Simulation summary

compound  space group  system  theory  result
rhombohedral GeMg₂O₆Zr  R3  -  PBEsol  elastic Debye temperature 679.8 K
cubic Bi₆In₂N  Fm3̄m  -  PBEsol  formation energy 0.3 eV/atom
SrCaTi4O10  P1  -1% biaxial strain in the (100) plane  HSE06  longest distance from Ti to its first shell of neighbours 2.012 Å; strain normal to the (100) plane 0.646 %
LaAg2InO2Se2  P4mm  on the lattice of LaAg2BiO2Se2  PBE0  theoretical band gap 0.5 eV
RhCuPt3  I4mm  -  LDA  density of states within about 0.2 eV of the Fermi level 0.744 states/eV per atom
rhombohedral BiF₆Ti  R3̄  -  r2SCAN  magnetic moment 0.1 μB/atom
monoclinic Bi₄SnTe₄  C2/m  -  PBEsol  volume 34 Å³/atom
trigonal AgIn₉Ni₅  P31m  -  HSE12s  volume 18 Å³/atom